First-principles data

Na4CaSc(PO4)3 (space group R3c) by r²SCAN -> atomic volume 13 Å³ per atom
BaSb₂P (space group C2/m, monoclinic) by r2SCAN+rVV10 -> atomic volume 32 Å³ per atom